First-principles data

Task: estimate the HSE06 result for Cu2MgO4 (space group Fd-3m).
Answer: calculated energy gap 2.09 eV

Task: estimate the HSE06 result for C6H4BrCu2N5 (space group Cc).
Answer: calculated energy gap 2.41 eV

Q: What does HSE06 give for ZnTiW(PO4)3 (space group R3c)?
A: The calculated energy gap is 0.52 eV.

Task: estimate the GW (G0W0@r²SCAN) result for MgV2O5 (space group Cmcm).
Answer: calculated energy gap 3.51 eV

Task: estimate the r²SCAN result for SrErF5 (space group C2/c) (remark: 4f levels left out).
Answer: calculated energy gap 8.15 eV

Q: What does HSE06 give for Ba2AgSbO6 (space group I4/m)?
A: The calculated energy gap is 1.86 eV.

Task: estimate the HSE06 result for C12H16B2CaO6 (space group P-1).
Answer: calculated energy gap 5.16 eV

Experiment gives InP (F-43m) a band gap of 1.34 eV (zincblende, 300 K).
Q: What does HSE06 give for zinc-blende InP (space group F-43m)?
A: The calculated energy gap is 1.42 eV.

Task: estimate the HSE06 result for Ag4Cu2F9 (space group C2/c).
Answer: calculated energy gap 0.00 eV

Q: What does r²SCAN give for Sr3Ge2Si2 (space group C2/m)?
A: The calculated energy gap is 0.00 eV.

Task: estimate the r²SCAN+rVV10 result for K2Se5 (space group P212121).
Answer: calculated energy gap 1.04 eV

Task: estimate the HSE06 result for K3Na3CdBr8 (space group R-3m).
Answer: calculated energy gap 4.60 eV

Q: What does HSE06 give for RbKPb2As2 (space group P3m1)?
A: The calculated energy gap is 0.65 eV.

Q: What does r²SCAN give for CaTiRuO6 (space group P-3)?
A: The calculated energy gap is 0.00 eV.

Task: estimate the r²SCAN+U result for CuFeO3 (space group R-3).
Answer: calculated energy gap 0.75 eV

Q: What does r²SCAN give for MgNi4Sn6 (space group I-42m)?
A: The calculated energy gap is 0.00 eV.

Task: estimate the HSE06 result for Pb2MnWO6 (space group Fm-3m).
Answer: calculated energy gap 2.49 eV

Task: estimate the HSE06 result for FrKMnBr4 (space group P21/m).
Answer: calculated energy gap 4.59 eV

Task: estimate the r²SCAN+rVV10 result for InSb2Se (space group P21/m).
Answer: calculated energy gap 0.00 eV

Q: What does HSE06 give for MgPd6Te (space group P4/mmm)?
A: The calculated energy gap is 0.00 eV.

Q: What does HSE06 give for Tl2In2TeSe3 (space group Fmm2)?
A: The calculated energy gap is 1.01 eV.

Task: estimate the r²SCAN+rVV10 result for C34H26Co2N8O10 (space group P-1).
Answer: calculated energy gap 2.31 eV

Task: estimate the HSE06 result for La3AlSe6 (space group Cmc21).
Answer: calculated energy gap 2.60 eV

Q: What does HSE06 give for SrPdNpO6 (space group P-31c)?
A: The calculated energy gap is 2.97 eV.

Q: What does HSE06 give for AuAsF6 (space group C2/c)?
A: The calculated energy gap is 3.40 eV.

Q: What does HSE06 give for YInBi2 (space group P4/mmm)?
A: The calculated energy gap is 0.00 eV.

Task: estimate the r²SCAN+U result for LiNiScF6 (space group P42nm).
Answer: calculated energy gap 5.29 eV

Q: What does HSE06 give for RbLiRe2O8 (space group C2/m)?
A: The calculated energy gap is 5.74 eV.

Q: What does r²SCAN give for Ba2CaPd9 (space group R-3m)?
A: The calculated energy gap is 0.00 eV.

Task: estimate the HSE06 result for C18H17N3O (space group P21).
Answer: calculated energy gap 3.71 eV

Q: What does r²SCAN+rVV10 give for La7GeBi2N2 (space group I4/mmm)?
A: The calculated energy gap is 0.00 eV.

Task: estimate the r²SCAN+rVV10 result for Cs2CuP (space group Cmcm).
Answer: calculated energy gap 0.99 eV